InSnO2F (space group P4mm) by r2SCAN and r2SCAN+rVV10 => refractive index n⊥ for polarisation normal to c 2.146, refractive index for light polarized along the c axis 2.064
monoclinic ZrO2, O 1s level by HSE06 => binding energy EB (E_VBM = 0) 526.51 eV
BiInO3 (space group Pcca), holes by HSE06 + spin-orbit coupling => thermoelectric power (TEP) at 600 K with doping of 1e+18 per cubic centimetre 774 μV/K, thermoelectric power (TEP) at 600 K with doping of 1e+19 per cubic centimetre 575 μV/K, thermoelectric power (TEP) at 600 K with doping of 1e+20 per cubic centimetre 378 μV/K, thermoelectric power (TEP) at 600 K with doping of 1e+21 per cubic centimetre 185 μV/K
chalcopyrite ZnSnP2 (space group I-42d, No. 122) by r²SCAN => ω_max 360 cm-1, maximum ωLO(Γ) 360 cm-1, average phonon wavenumber 220 cm-1, Debye temperature ΘD based on the mean phonon frequency ⟨ω⟩ 422 K, largest gap in the phonon spectrum 96 cm-1, zero-point energy 40.9 meV/atom; vs measured: Debye temperature = 352 K (chalcopyrite)
orthorhombic Zn2SiO5 (space group Imm2, No. 44), electrons as charge carriers by HSE06 + spin-orbit coupling => thermoelectric power (TEP) at room temperature with doping of 1e+18 per cubic centimetre -410 μV/K, thermoelectric power (TEP) at room temperature with doping of 1e+19 per cubic centimetre -218 μV/K, thermoelectric power (TEP) at room temperature with doping of 1e+20 per cubic centimetre -71 μV/K
hexagonal Ba2Zn2Sb2O (space group P63/mmc, No. 194), at 600 K by r2SCAN+rVV10 => third-order anharmonic force in classically sampled thermal configurations as a percent of the harmonic force 30, four-phonon scattering as a percentage of all scattering of heat-carrying phonons 13, percent of lattice heat conduction due to interband phonon tunneling 12
orthorhombic TiPtSi (space group Pnma, No. 62), electrons as charge carriers by HSE06 + spin-orbit coupling => thermoelectric power (TEP) at room temperature with doping of 1e+18 per cubic centimetre 24 μV/K, thermoelectric power (TEP) at room temperature with doping of 1e+19 per cubic centimetre 21 μV/K, thermoelectric power (TEP) at room temperature with doping of 1e+20 per cubic centimetre -4 μV/K, thermoelectric power (TEP) at room temperature with doping of 1e+21 per cubic centimetre -21 μV/K
Ba5Tm8Zn4O21 (space group I4/m) by r²SCAN => single-axis rms displacement u_rms (Ba, 298 K) 0.080 Å, single-axis rms displacement u_rms (Tm, 298 K) 0.062 Å, single-axis rms displacement u_rms (Zn, 298 K) 0.072 Å, single-axis rms displacement u_rms (O, 298 K) 0.081 Å